| Compound | Space group | Functional | Result |
|---|---|---|---|
| Cs$_{3}$Ce$_{3}$YS$_{8}$ | R-3m | r2SCAN+rVV10 | nearest-neighbour bond length d(Y–S) 2.77 Å; nearest-neighbour bond length d(Ce–S) 2.81 Å; nearest-neighbour bond length d(Cs–S) 3.50 Å |
| W$_{2}$B$_{3}$ | Imm2 | r2SCAN | B–B nearest-neighbor distance 1.77 Å; nearest-neighbour bond length d(W–B) 2.25 Å |
| SrMgSi$_{2}$P$_{4}$ | I-4 | r2SCAN | nearest-neighbour bond length d(Si–P) 2.22 Å; nearest-neighbour bond length d(Mg–P) 2.69 Å; nearest-neighbour bond length d(Sr–P) 2.96 Å |
| Hg$_{2}$Ta$_{2}$F$_{11}$ | C2/c | r2SCAN | nearest-neighbour bond length d(Ta–F) 1.85 Å; Hg–Hg nearest-neighbor distance 2.62 Å; nearest-neighbour bond length d(Hg–F) 2.64 Å |
| La$_{2}$Sc$_{2}$Bi$_{2}$P | I4/mmm | r2SCAN+rVV10 | nearest-neighbour bond length d(Sc–P) 2.44 Å; nearest-neighbour bond length d(La–P) 2.85 Å; nearest-neighbour bond length d(Sc–Bi) 3.27 Å |
| FePd$_{9}$Ag$_{2}$ | P4/mmm | r2SCAN | nearest-neighbour bond length d(Fe–Pd) 2.69 Å; Pd–Pd nearest-neighbor distance 2.69 Å; nearest-neighbour bond length d(Pd–Ag) 2.78 Å |
| Tl$_{2}$SnGeCl$_{6}$ | Cm | r2SCAN+rVV10 | nearest-neighbour bond length d(Ge–Cl) 2.33 Å; nearest-neighbour bond length d(Sn–Cl) 2.55 Å; nearest-neighbour bond length d(Tl–Cl) 3.14 Å |
| MnCo$_{3}$Al$_{2}$ | P-3m1 | r2SCAN | nearest-neighbour bond length d(Co–Al) 2.42 Å; nearest-neighbour bond length d(Mn–Co) 2.45 Å |